* orthorhombic Sr₅CuF₁₂ (space group #35): DFT (r2SCAN) net moment 0.0 μB/atom
* tetragonal SrZnBr₄ (space group #114): r2SCAN+rVV10 net moment 0.0 μB/atom